DFT results

Within HSE06 on r2SCAN+rVV10 geometries, a T-phase (P42/nmc) HfO2 (110) film with 6 layers of metal ions and vacuum on both sides (2 adsorbed H2O per face per 26 Å² surface unit cell, indices based on a 3.6 × 3.6 × 5.2 Å unit cell) (remark: the same calculation in r2SCAN+rVV10 missed its lab check; it may have no barrier to the lower form; the bare film was held to its symmetry; only metastable) is found to have an energy change from the bare film (per H2O taken up, negative if favorable) of -1.624 eV.

Within HSE06 on r2SCAN+rVV10 geometries, a free-standing (001) film of 8 cation layers cut from polar orthorhombic (Pca21) ZrO2 (polar axis c, with 1 × (OH⁻ added on the positive face and H⁺ added on the negative face) per 27 Å² cell) (remark: not checked against measurements; rough, as the bare film leaves this phase) is found to have an energy change from the bare film (per pair of charges put on the faces, taking up H2O, negative if favorable) of -0.510 eV.

Within PBEsol on r2SCAN+rVV10 geometries, a free-standing (001) film of 6 cation layers cut from polar orthorhombic (Pca21) Hf0.5Zr0.5O2 (polar axis c, Hf and Zr in alternate planes, with 1 × (F⁻ added on the positive face and H⁺ added on the negative face) per 26 Å² cell) (remark: not checked against measurements; rough, as the bare film leaves this phase) is found to have an energy change from the bare film (per pair of charges put on the faces, taking up HF, negative if favorable) of -1.401 eV.